First-principles data

Crystal	Symmetry	System	Method	Remark	Result
reaction SiH2I2* → SiHI2* + H* on Si-terminated PtSi(011) (axes b < a < c) precovered with 10.1 F per nm²	-	cell cross-section 1.58 nm^2	harmonic transition-state theory on RPBE//rev-vdW-DF2	the layer has a lower arrangement that the search missed; the surface itself rearranges; counts from the reactant's rearranged layer; the top may be too high, as its layer is in a higher form than the reactant's; may include a further rebuilding of the surface; any barrier to entering the layer is left out	log10 of the reaction probability per collision from the gas (300 °C, if the layer doesn't block it) -17.2
ordered Mg0.75Cd0.25Te	P-43m	substitutional Zr impurity at the Cd site, chemically ordered alloy	hybrid DFT (HSE06)	spin-orbit coupling matters here, and is left out; less sure for a partly filled d or f shell; the host's gap may be too narrow	transition level above valence band (+2/+1) 0.99 eV; transition level below conduction band (+2/+1) 1.76 eV; transition level above valence band (+1/0) 1.93 eV; transition level below conduction band (+1/0) 0.82 eV
gallium nitride (GaN)	-	substitutional B impurity at the Ga site paired with a F interstitial defect, charge 0, spin 1/2, about Cs symmetry, nucleus: F with 1 B at 1.38 Å, part of the defect, 2.0 Å from the atom with the most spin	hybrid DFT (HSE06)	in a test radical the isotropic part was over 25% off the all-electron value	principal ¹⁹F hyperfine value (smallest in size) 886 MHz; principal ¹⁹F hyperfine value (middle in size) 887 MHz; principal ¹⁹F hyperfine value (largest in size) 1196 MHz; core-polarization part of the isotropic ¹⁹F hyperfine coupling -52.6 MHz
step CH3N(CH2)CH2CH(CH3)O* → CH3NCH2CH(CH3)O* + CH2* on the θ phase of CuAl2, (101) facet, Al/Cu-terminated	-	-	optB88-vdW//rev-vdW-DF2	the same calculation in rev-vdW-DF2 missed its lab check; the surface itself rearranges	activation barrier from the adsorbed reactant 1.18 eV
wurtzite AlN	P63mc	B on Al's site next to Ga on Al's site, charge +1, spin 1/2, about C1 symmetry, nucleus: N with 3 Al at 1.88 to 1.90 Å, with the most spin	hybrid DFT (HSE06)	-	net p spin on the atom (in its PAW sphere) 0.512 electrons
gas-phase protolysis Co(EtCp)2 + HI → Co(EtCp)I + EtCpH	-	EtCpH: 1-ethylcyclopentadiene	PBE0-D3(BJ)//ωB97X-D3(BJ)	the same calculation in ωB97M-V missed its lab check on transition metals' reaction enthalpies	reaction enthalpy at 298 K -26.1 kJ/mol
amorphous In-Ga oxide (In:Ga = 3:1)	-	O atom (of a hydroxyl; neighbours In at 2.19 Å (which has 5 O), In at 2.21 Å (6 O); H at 0.972 Å; 0.97 Å from the defect) at interstitial H (charge +1; as a hydroxyl; nearest metals In at 2.4 Å, In at 2.6 Å, Ga at 2.8 Å, In at 2.8 Å and In at 3.0 Å)	LAK with a full core hole on r2SCAN geometries	such values missed their lab check; a learned potential made the glass; includes a lasting rearrangement of the glass	shift of the onset of the O K-edge absorption (relative to the same atom without the defect) 2.19 eV; shift of the centroid of the O K-edge absorption (relative to the same atom without the defect) 0.76 eV
amorphous In-Ga-Zn oxide (In:Ga:Zn = 1:2:1)	-	O vacancy holding one H (charge 0; as H on metal; the missing O was bonded to 1 In and 2 Ga; nearest metals Ga at 1.8 Å, Ga at 2.3 Å, Ga at 3.1 Å, In at 3.4 Å and Ga at 3.5 Å)	HSE06 on r2SCAN geometries	not checked against measurements; a learned potential made the glass; this form is never the stable one in HSE06	standard deviation of the whole ESR pattern from In, Ga and H hyperfine splittings 165.6 mT; standard deviation of the whole ESR pattern from In, Ga and H hyperfine splittings (without the nucleus that adds most) 4.6 mT; participation ratio of the spin (as a share of a cell of about 170 atoms) 0.016
the aqueous oxidation of the Si-C bond of SiF3-CH2SiH3 (a cluster model of SiC or SiCO) by HO2⁻	-	3 further explicit waters, etchant at 1 mol/L, multistep oxidation	LC-ωPBE-D3(BJ)/SMD//B3LYP-D4	this method missed its lab check; no saddle was found, so a constrained structure stands in for it; in ωB97M-V/SMD it lies below a neighboring minimum, so is no barrier from that side	Gibbs energy of the first transition state relative to the separated reactants (Si-O forms, 25 °C) 23.6 kJ/mol
gaseous C2H5Cl	-	name: chloroethane	ωB97M-V//ωB97X-D3(BJ)	-	Cl 3p share of the extra electron's orbital in the fragmented anion 82 %; C 2p share of the extra electron's orbital in the fragmented anion 15 %; root-mean-square radius of the extra electron's orbital in the fragmented anion 2.0 Å
RuH2(PF3)4* dissociation into RuH2(PF3)3* and PF3* on the Al/Ru-terminated RuAl(110) surface	-	-	RPBE//rev-vdW-DF2	only an estimate, as no saddle converged	energy of the transition state relative to the gas-phase reactant 0.87 eV
RuCp2 adsorbate on the bare Co(0001) surface	-	adsorbed without dissociation, 1.19/nm²	r2SCAN+rVV10	partly dissociated, with a bond stretched by over 18%; at best metastable, as a reacted form is lower in r2SCAN+rVV10	shortest bond from adsorbate Ru to surface Co 2.38 Å; shortest bond from adsorbate C to surface Co 2.03 Å; largest change in Ru-C bond length on adsorption 2.391 Å; largest change in C-C bond length on adsorption 0.101 Å; largest change in C-H bond length on adsorption 0.017 Å